Calculated properties

Compound & Symmetry & Case & Method & Remark & Bader charge of one Ge atom 3.7 Å from the defect center (higher value of the 2 types at that distance) [e] & Mean Bader charge per atom for 2 Ge atoms lying 3.9 Å from the defect center [e] & Q_Ge (Bader, single atom at r = 4.0 Å from the defect centre) [e] & Q_Ge (Bader, single atom at r = 4.1 Å from the defect centre) [e] \\
\hline
diamond-cubic Ge & Fd-3m & interstitial C, at the measured lattice, charge 0 & DFT (r2SCAN) & the ground state's spin is unsure & 0.04 & -0.02 & 0.00 & 0.01 \\